BaCuZn2 in R3m, No. 160 / DFT (r2SCAN) / shear elastic modulus 14.0 GPa / modulus of elasticity 38.1 GPa / Poisson's ratio 0.37 / volumetric mass density 5.87 g/cc / modulus of hydrostatic compression 46.6 GPa / universal elastic anisotropy index 12
SrGa12O19 in P63mc / DFT (r2SCAN) / splitting of the top two valence bands 0.00 eV
La6Bi3Sb2Se in C2/m / r²SCAN+rVV10 / C46 -9.2 GPa
Ra2PtThO6 in Fm-3m, No. 225 / DFT (r2SCAN) / calculated SOC-corrected minimum direct gap 2.50 eV
HfTaCAs in P63mc, No. 186 / DFT (r2SCAN) / mean atomic volume 15 Å³/atom
GdCuTeS in P21/c / DFT (r2SCAN) / Cu quadrupolar coupling constant CQ (absolute value) 9.54 MHz / highest ν_NQR(Cu) 4.86 MHz / principal component of the electric field gradient at the tellurium site 20.6 ×10²¹ V/m² / asymmetry parameter η of the Te EFG tensor 0.59 / principal component of the electric field gradient at the sulfur site 2.97 ×10²¹ V/m² / asymmetry parameter η of the S EFG tensor 0.60
Ni6Cu5Al in Immm, No. 71 / DFT (r2SCAN) / dNN(Ni–Cu) 2.46 Å / dNN(Ni–Al) 2.47 Å
Sr3Ni2Cu4P6 in Immm, No. 71 / DFT (r2SCAN) / mean Sr Bader volume 17.3 Å^3 / mean Ni Bader volume 12.6 Å^3 / mean Cu Bader volume 12.6 Å^3 / mean P Bader volume 20.6 Å^3